Computed values

H₁₂B₃P₂N in Amm2
functional: DFT-HSE06
theoretical smallest direct gap: 6.15 eV

SmAcBe₂O₅ in P2₁/c
functional: DFT-HSE06
remark: 4f levels left out
theoretical smallest direct gap: 5.93 eV
theoretical fundamental gap including spin–orbit effects: 5.89 eV